Simulation summary

r2SCAN gives the Ba-Pt-Zn compound BaPt₂Zn₅ (Immm, orthorhombic) an interband contribution to ε2 at 0.5 eV of 54, an interband contribution to ε2 at 0.75 eV of 36, an interband contribution to ε2 at 1 eV of 30, an interband contribution to ε2 at 1.25 eV of 27, an interband contribution to ε2 at 1.5 eV of 23 and an interband contribution to ε2 at 2 eV of 14.
r2SCAN gives Ti3Rh4Au (R-3m) an interband contribution to ε2 at 3 eV of 28 and an interband contribution to ε2 at 5 eV of 9.4.
r2SCAN gives the Ir-Zn compound IrZn₄ (Im3̄m, cubic) an interband contribution to ε2 at 3 eV of 12 and an interband contribution to ε2 at 5 eV of 8.2.
r2SCAN predicts that the Sc-Nb-W compound ScNbW₄ (F4̄3m, cubic) has an interband contribution to ε2 at 3 eV of 21 and an interband contribution to ε2 at 5 eV of 15.
r2SCAN gives MgNi (P63/mmc) an interband contribution to ε2 at 0.5 eV of 93, an interband contribution to ε2 at 0.75 eV of 42, an interband contribution to ε2 at 1 eV of 30, an interband contribution to ε2 at 1.25 eV of 27, an interband contribution to ε2 at 1.5 eV of 26 and an interband contribution to ε2 at 2 eV of 14.
r2SCAN predicts that the calcium iron arsenide CaFe₄As₃ (Pnma, orthorhombic) has an interband contribution to ε2 at 0.5 eV of 41, an interband contribution to ε2 at 0.75 eV of 35, an interband contribution to ε2 at 1 eV of 29, an interband contribution to ε2 at 1.25 eV of 26, an interband contribution to ε2 at 1.5 eV of 22 and an interband contribution to ε2 at 2 eV of 14.
r2SCAN+rVV10 gives BaAuSb (P63/mmc) an interband contribution to ε2 at 0.5 eV of 12, an interband contribution to ε2 at 0.75 eV of 10, an interband contribution to ε2 at 1 eV of 7.0, an interband contribution to ε2 at 1.25 eV of 6.3, an interband contribution to ε2 at 1.5 eV of 8.1 and an interband contribution to ε2 at 2 eV of 25.
r2SCAN predicts that the Zr-Mn-Pd compound Zr₃Mn₂Pd (P4/mmm, tetragonal) has an interband contribution to ε2 at 3 eV of 10 and an interband contribution to ε2 at 5 eV of 9.2.
r2SCAN gives the Nb-Rh-Ir compound Nb₁₄RhIr (Cmmm, orthorhombic) an interband contribution to ε2 at 3 eV of 17 and an interband contribution to ε2 at 5 eV of 17.
r2SCAN predicts that the Sc-Cu-Bi compound Sc₂Cu₂Bi (P4/mbm, tetragonal) has an interband contribution to ε2 at 0.5 eV of 23, an interband contribution to ε2 at 0.75 eV of 33, an interband contribution to ε2 at 1 eV of 44, an interband contribution to ε2 at 1.25 eV of 35, an interband contribution to ε2 at 1.5 eV of 23 and an interband contribution to ε2 at 2 eV of 23.
r2SCAN predicts that LaNiAuSi2 (I-4m2) has an interband contribution to ε2 at 0.5 eV of 28, an interband contribution to ε2 at 0.75 eV of 32, an interband contribution to ε2 at 1 eV of 20, an interband contribution to ε2 at 1.25 eV of 13, an interband contribution to ε2 at 1.5 eV of 14 and an interband contribution to ε2 at 2 eV of 14.
r2SCAN gives the La-Pd-In compound LaPd₆In₆ (Immm, orthorhombic) an interband contribution to ε2 at 3 eV of 9.6 and an interband contribution to ε2 at 5 eV of 6.2.